Within DFT-LDA, C16H8F6O6S2 (P-1) (remark: doubtful) is found to have a hole mass (harmonic mean over directions) of 3.569 m_e.

Within SevenNet-0 (machine-learned potential), Al4Zn4CaSrN8 (P1) is found to have a formation energy of -0.79 eV/atom.